Task: estimate the PBEsol + dilute-defect thermodynamics result for antisite–interstitial pair (Zr_Si + Si_i) in zirconium disilicide (Cmcm) (lowest such form found) (remark: not checked against measurements).
Answer: effective (Arrhenius) formation energy at 300 °C (stoichiometric crystal) 6.26 eV, effective (Arrhenius) formation energy at 300 °C (0.2 at.% excess Si) 7.47 eV and effective (Arrhenius) formation energy at 300 °C (0.2 at.% excess Zr) 3.75 eV

Task: estimate the transition-state theory on ωB97M-V//r2SCAN+rVV10 result for dichlorobis(cyclopentadienyl)hafnium adsorbed on a full inhibitor layer of bis(dimethylamino)dimethylsilane (bound by SiMe2(NMe2)2 + H* → SiC4H12N* + C2H7N; 2.1 per nm²) on a-SiO₂ (4.1 OH/nm²) (1.45 nm² cell, gas at 10 Pa) (remark: not checked against measurements; one patch of a glass that a learned potential made; the slab has a lower form; with estimated vibrations).
Answer: log10 of the equilibrium fractional coverage by the intact molecule, ignoring reactions (250 °C) -5.1

Task: estimate the r2SCAN meta-GGA result for slip by 1/2[1-11] on the (110) plane in molybdenum (Im-3m) (remark: not checked against measurements).
Answer: unstable stacking fault energy (relaxed only along the normal) 1555 mJ/m², fraction of the slip at the energy's maximum (relaxed only along the normal) 0.5 and greatest restoring stress (relaxed only along the normal) 19.17 GPa

Q: What does LAK on r2SCAN geometries give for a Ga atom (bonded to 4 O; 3.45 Å from the defect) at interstitial H (charge -1; as a hydroxyl; nearest metals Zn at 2.5 Å, Zn at 2.6 Å, Ga at 2.9 Å, In at 3.4 Å and Ga at 3.5 Å) in amorphous phase of In-Ga-Zn-O with 1:1:2 cation stoichiometry (remark: such values missed their lab check; a learned potential made the glass; metals trap two of the electrons, and in HSE06 such forms are almost never as stable as charge +1)?
A: The quadrupole coupling C_Q of ⁷¹Ga is 9.5 MHz.

Q: What does r2SCAN meta-GGA give for a Ga atom (bonded to 4 O; 3.91 Å from the defect) at interstitial H (charge -1; as H on metal; nearest metals Zn at 1.6 Å, Zn at 1.8 Å, Zn at 3.3 Å, Ga at 3.4 Å and Ga at 3.7 Å) in low-density amorphous InGaZnO₄ (5.24 g/cm³) (remark: such values missed their lab check; a learned potential made the glass; usually not the lowest form at this charge)?
A: The quadrupole coupling C_Q of ⁷¹Ga is 20.1 MHz and the field-gradient asymmetry η is 0.54.

Task: estimate the ωB97X-D3(BJ) result for gaseous Ru(Si(OSiH3)3)(CH3)(chd)(CO)2 (chd: 1,3-cyclohexadiene).
Answer: dipole moment 4.62 D

Task: estimate the RPBE//rev-vdW-DF2 result for adsorbed Rh(CH₂CHCH₂)(CH₂CHCH) on Rh(111) (remark: the same calculation in rev-vdW-DF2 missed its lab check).
Answer: formation energy (against Rh(s), CH4(g) and H2(g)) 7.14 eV

Q: What does optB88-vdW//rev-vdW-DF2 give for the reaction Ta(Cp)* → Ta* + (Cp)* on Si-terminated TaSi2(10-12) (remark: this method puts whole depositions too far uphill)?
A: The reaction energy (each species adsorbed separately) is 2.50 eV.

Q: What does r2SCAN meta-GGA give for oxygen trapped by the platinum vacancy in platinum dialuminide (Fm-3m) (O next to 3 Al) (remark: not checked against measurements; a lower, broken-up form of the interstitial isn't counted)?
A: The binding energy of interstitial O to the vacancy (positive if they attract, without zero-point energy) is 2.42 eV and the binding energy of interstitial O to the vacancy (positive if they attract, with zero-point energy) is 2.43 eV.

Task: estimate the r2SCAN+rVV10 result for a single Rh atom on unsupported graphene with a 5-7-7-5 Stone-Wales defect (where it lands) (remark: the atom heals the defect).
Answer: Bader charge of Rh 0.33 e, Hirshfeld moment of Rh 0.86 μB, net spin moment 1 μB and shortest Rh-C distance 2.28 Å

Task: estimate the RPBE result for gallium oxide (C2/m) (β-gallia-type structure, axes b < c < a, β = 104°, in shear on (100) along [00-1], other stresses relaxed) (remark: not checked against measurements).
Answer: engineering shear strain at the peak stress 17.5 %

Q: What does G₀W₀@r2SCAN + r2SCAN relaxation energies give for a La substitutional on C (La_C) in 3C-silicon carbide (F-43m) (remark: less sure for a partly filled d or f shell; an unsure finite-size correction; not converged with the cell's size; not checked against measurements)?
A: The transition level above valence band (+4/+3) is 0.35 eV and the transition level above valence band (+3/+2) is 1.05 eV.

Q: What does r2SCAN meta-GGA give for a free-standing 1.18 nm thick (001) film of NbAs (I41md) (8 atomic layers, unlike faces with the top one Nb-terminated, with 8.3 F atoms/nm² adsorbed in an ordered layer on the top face)?
A: The density of states at the Fermi level (per atom of the conductor) is 0.446 states/(eV atom).

Q: What does optB88-vdW//rev-vdW-DF2 give for the decomposition of adsorbed SiI to I and Si adatoms over nickel/silicon-terminated NiSi(111) (remark: the same calculation in rev-vdW-DF2 missed its lab check)?
A: The activation barrier from the adsorbed reactant is 0.34 eV.

Q: What does GGA-PBEsol give for B on Ge's site in diamond-cubic Ge (Fd-3m) (charge -1) (remark: from a small supercell, whose images affect the defect strongly)?
A: The distance from B to Ge (the 4 nearest Ge) is 2.16 Å.

Q: What does r2SCAN on HSE06 geometries give for a B–vacancy defect pair (B_C–Vac_C) in cubic diamond (carbon) (charge -1, spin 1, about C3v symmetry)?
A: The net spin on all the B atoms is -0.09 electrons and the net spin on all the C atoms is 2.09 electrons.

Q: What does r2SCAN meta-GGA give for the symmetric Σ25 (710) [001] tilt boundary in bcc iron (remark: not checked against measurements; r2SCAN probably overstates its magnetism)?
A: The work of separation to the crystal's plain, relaxed faces is 3.78 J/m².

Q: What does HSE06 hybrid DFT give for In on Si's site next to a vacancy of Si in diamond cubic Si (Fd-3m) (charge -1, spin 1, about D3d symmetry)?
A: The net spin on all the In atoms is -0.02 electrons and the net spin on all the Si atoms is 2.02 electrons.

Task: estimate the scalar-relativistic CCSD(T) result for an isolated pair of neutral Cu and I atoms (lowest electronic state found, head-on collision, by centre-of-mass energy) (remark: not checked against measurements).
Answer: distance of closest approach (at 1 eV) 1.785 Å, distance of closest approach (at 3 eV) 1.709 Å, distance of closest approach (at 10 eV) 1.552 Å, distance of closest approach (at 30 eV) 1.346 Å, distance of closest approach (at 100 eV) 1.095 Å and distance of closest approach (at 300 eV) 0.875 Å

Task: estimate the r2SCAN meta-GGA result for monoclinic (P21/c) ZrO2 with Gd on 3.12% of the cation sites, Sc on 3.12% of the cation sites and compensating vacancies on 1.56% of the O sites (stress-free, one quasi-random Zr30GdScO63 cell) (remark: not checked against measurements).
Answer: energy relative to the polar Pca21 phase -44.7 meV per formula unit

Task: estimate the ωB97M-V//ωB97X-D3(BJ) result for gaseous HfS (name: hafnium monosulfide).
Answer: ground-state spin multiplicity 1

Q: What does r2SCAN meta-GGA give for Mo on Al's site in alpha-Al2O3 (R-3c) (in its lowest form at each charge) (remark: not checked against measurements)?
A: The transition level above valence band (+1/0) is 2.74 eV, the pressure coefficient of the transition level's height above the valence band (+1/0) is 6 meV/GPa and the pressure coefficient of the transition level's depth below the conduction band (+1/0) is 43 meV/GPa.

Task: estimate the r2SCAN meta-GGA result for In,Nb-codoped polar orthorhombic HfO₂ (Pca2₁) with 12.5% In and 12.5% Nb on the cation sites (stress-free, one quasi-random Hf24In4Nb4O64 cell, uniform polarization reversal with the polar and spacer layers swapping roles) (remark: not checked against measurements).
Answer: switching barrier 34.3 meV per formula unit, energy of the reversed state relative to the start, with the dopants left in place 0.9 meV per formula unit and spontaneous polarization (half the charge switched along c) 51.0 μC/cm²

Q: What does ωB97M-V/SMD//B3LYP-D4 give for the seventh transition state in the aqueous cleavage of the Si-N bond of Si(NH2)F2-NHSiH3 (a cluster model of silicon nitride) by F⁻ (3 further explicit waters, etchant at 1 mol/L, associative path; at this point: Si-N breaks)?
A: The Si-N Wiberg bond order (bond to the leaving group) is 0.16, the intrinsic atomic orbital charge on the central Si is 1.92 e and the intrinsic atomic orbital charge on the leaving N is -0.98 e.